## polar orthorhombic (Pca21) Hf<sub>0.5</sub>Zr<sub>0.5</sub>O<sub>2</sub> with Ba on 3.12% of the cation sites and compensating vacancies on 1.56% of the O sites, in-plane cell vectors of the polar phase's (111) plane scaled by +2% biaxial strain, own orientation of lowest energy, one special quasi-random Zr<sub>16</sub>Hf<sub>15</sub>BaO<sub>63</sub> cell
r2SCAN+rVV10 results
remark: not checked against measurements
short lattice constant of the pseudocubic cell: 5.086 angstrom
median of the three pseudocubic lattice parameters: 5.121 angstrom
pseudocubic long-axis length: 5.318 angstrom

## clean Si(001)-2×1, gain peak (mostly the antisymmetric stretch of H bonded to Si and Sn) in the infrared difference spectrum (after less before, reacting groups only, field normal to the surface, 20 cm-1 line width) of the step SnH4(g) → SnH3* + H* (at neighbouring atoms of two dimers in one row (bare Si and bare Ge)), 2.4 nm² cell
r2SCAN+rVV10 results
remark: the product may have lower forms
harmonic vibrational frequency: 1394 1/cm

## diffusion of the pair of substitutional Ti and a vacancy on Si sites along the (114)[1-10] symmetric tilt grain boundary in C11b WSi2
RPBE results
remark: not checked against measurements
segregation energy relative to the same defect in bulk WSi<sub>2</sub> (negative = favourable): -2.56 eV

## unsupported (110) slab of rutile GeO<sub>2</sub> (space group P42/mnm) containing 6 cation layers, 2×1, bare, 1 Hf for Ge per cell (36 Å²), dopants in the topmost cation layer
r2SCAN+rVV10 results
remark: this method missed its lab check
segregation energy from the film's middle (negative if favorable): -0.227 eV per Hf

## beta-gallia, Cl<sub>O</sub>–N<sub>O</sub> center, charge +1, spin 1/2, on the O site with 3 Ga at a mean 1.91 Å and the O site with 3 Ga at a mean 1.87 Å, about C1 symmetry, nucleus: Ga with 3 O at 1.83 to 1.86 Å and 1 N at 1.89 Å, 1.89 Å from the atom with the most spin
r2SCAN on HSE06 geometries results
⁶⁹Ga quadrupole coupling constant: 15.2 MHz
integrated spin magnetization in the atom's Voronoi volume: -0.003 electrons

## gas-phase protolysis Ir(CH2CHCHCH2)Cp + CH3OH → Ir(CH2CHCHCH2)(CH3O) + CpH
ωB97X-D3(BJ) results
entropy change of the reaction at 298 K and 1 bar: 27.0 J/(mol K)
vibrational zero-point term in Δ<sub>r</sub>H: -3.5 kJ mol⁻¹

## reaction CHCHO* + O* → CHCO* + OH* on the Rh(100) surface
optB88-vdW//rev-vdW-DF2 results
remark: the same calculation in rev-vdW-DF2 missed its lab check
activation energy E<sub>a</sub> (reference: reactants adsorbed separately): 1.62 eV

## gas-phase ligand exchange between HfCl<sub>4</sub> and SiF<sub>4</sub> to form HfCl<sub>3</sub>F and SiClF<sub>3</sub>
PW6B95-D3(BJ)//ωB97X-D3(BJ) results
remark: not checked against measurements
ΔH<sub>r</sub>(T = 298 K): 34.3 kJ mol⁻¹

## amorphous In-Ga mixed oxide with a molar In-to-Ga ratio of 3:1, O atom (bonded to 2 In and 1 Ga; 2.98 Å from the defect) at an O vacancy holding one H (charge +1; as H on metal; the missing O was bonded to 3 In and 1 Ga; nearest metals In at 2.1 Å, In at 2.1 Å, Ga at 2.4 Å, In at 2.6 Å and In at 3.6 Å)
r2SCAN results
remark: not checked against measurements; a learned potential made the glass; without the cell's charged background, about 0.2 eV higher per unit of positive charge; with the core hole its sign may differ
initial-state O 1s core-level binding energy shift relative to the O average in the defect-free film: 0.38 eV
initial-state O 1s core-level binding energy shift relative to the same atom in the defect-free structure: -0.02 eV

## amorphous In-Ga mixed oxide with a molar In-to-Ga ratio of 1:2, Ga atom (neighbours O at 1.82, 1.86, 1.88 and 1.88 Å; nearest metal Ga at 2.98 Å), melt-quench model no. 5, without defects
HSE06 ΔSCF on r2SCAN geometries results
remark: not checked against measurements; a learned potential made the glass
Ga 2p chemical shift in binding energy, referenced to the average of all Ga sites in the defect-free film: -0.06 eV

## zinc telluride, Si<sub>Te</sub>, charge -2, defect conc. 1E20 cm-3, w/o free-carrier scattering
HSE06 (partly with r2SCAN force constants) + T-matrix and Boltzmann transport results
remark: the same calculation in r2SCAN missed its lab check on dopants that give free carriers; the defect's scattering is probably a little low; the change in the bonds probably reaches beyond the atoms calculated
average inverse phonon lifetime due to defects at 0.5 THz: 0.074 ns⁻¹
average inverse phonon lifetime due to defects at 1 THz: 1.4 ns⁻¹
average inverse phonon lifetime due to defects at 1.5 THz: 43 ns⁻¹
average inverse phonon lifetime due to defects at 2 THz: 49 ns⁻¹

## amorphous Ga-Zn mixed oxide with a molar Ga-to-Zn ratio of 1:2, Ga atom (bonded to 4 O at 1.83 to 1.87 Å) (the highest in coupling of 3 such), melt-quench model no. 5, without defects
r2SCAN results
remark: such values missed their lab check; a learned potential made the glass
C_Q(⁷¹Ga): 16.1 MHz
electric-field-gradient (EFG) asymmetry η: 0.37

## intergranular diffusion of Mn in fcc Cu along the (321)[-111] symmetric tilt CSL boundary (Σ7)
PBEsol results
remark: the same calculation in r2SCAN missed its lab check
segregation energy relative to the most stable site in bulk Cu (negative = favourable): -0.24 eV

## gallium(III) arsenide, Os<sub>Ga</sub>, charge 0, spin 1/2, about C3v symmetry, nucleus: Ga with 4 As at 2.45 Å, 8.09 Å from the atom with the most spin, mean of 3 alike
DD-PBE0 on HSE06 geometries results
remark: sensitive to the k-mesh
integrated spin magnetization in the atom's Voronoi volume: 0.006 electrons

## nickel in Fm-3m, no. 225, [100] tensile deformation with full transverse and shear relaxation
PBEsol results
lowest normal-mode frequency of a small supercell at tensile strain ε = 12.5% (centre-of-mass translations omitted, negative for an unstable mode): 2.29 THz

## reaction CoCp2* → Co(cyclo[CCHCHCHCH])(Cp)* + H* on Co/Si-terminated CoSi(100) precovered with 3.8 I per nm², lateral cell area: 1.56 nm²
harmonic transition-state theory on RPBE//rev-vdW-DF2 results
remark: the search may have missed a lower arrangement of the layer; may be too fast, as any rise to the separated fragments isn't counted
log10 of the forward rate coefficient in s⁻¹ at 200 °C: 10.3
log10 of the forward rate coefficient in s⁻¹ at 300 °C: 10.7
log10 of the forward rate coefficient in s⁻¹ at 400 °C: 11.0